Simulation summary

formula, symmetry, system, theory, remark, mean distance to the closest neighbouring atom [angstrom], extent of the slab's atomic coordinates along the surface normal [angstrom], smallest interatomic separation [angstrom]
TaNb2C3, P-3m1, "(10-10) surface, 5.5 Å film", PBE, -, 2.053, 4.307, 2.027
orthorhombic hafnium tin oxide (HfSnO4), #65, "(010) face, 10.3 Å thick", PBE, -, 2.040, 9.600, 1.998
tetragonal zirconium cobalt nickel silicide (ZrCoNiSi2), #119, "(100) face, 7.4 Å thick", PBEsol, -, 2.309, 5.924, 2.181
monoclinic tin telluride (Sn3Te2), #11, "(010) face, 6.0 Å thick", PBE, -, 2.937, 4.251, 2.888
rhombohedral scandium aluminum oxide (ScAlO3), #161, "(11-20) face, 7.6 Å thick", PBE, -, 1.886, 6.717, 1.810
double perovskite Sr2CoReO6 (100), -, 5.6 Å thick, PBE, not the ground state, 1.922, 5.449, 1.760
MnP-type NiSi (100), #62, 5.1 Å thick, PBEsol, -, 2.263, 4.183, 2.250
trigonal In3AsSb2 (10-10), #164, 3.5 Å thick, PBEsol, -, 2.731, 3.177, 2.664
hexagonal cesium tantalum telluride (CsTaTe3), #194, "(10-10) face, 20.7 Å thick", PBEsol, -, 2.988, 18.33, 2.766
B2 ScAg, Pm-3m, "(110) surface, 4.8 Å film", PBEsol, -, 2.763, 2.377, 2.763
cubic niobium nickel silicide (NbNiSi), #216, "(110) face, 6.0 Å thick", PBE, -, 2.397, 4.135, 2.355
tetragonal TiRuNiAl intermetallic, #99, "(110) face, 8.6 Å thick", PBEsol, -, 2.492, 6.603, 2.426
Sc2InN3, P-3m1, "(10-10) surface, 5.6 Å film", r2SCAN, -, 2.031, 4.475, 2.012
orthorhombic SrCO3 (110), #62, 11.2 Å thick, PBE, -, 1.531, 11.00, 1.272
orthorhombic Pb3SSe2 (010), #71, 9.1 Å thick, r2SCAN, -, 2.952, 6.033, 2.868
FeB-type TiSi, Pnma, "(001) surface, 9.9 Å film", PBEsol, -, 2.452, 9.139, 2.371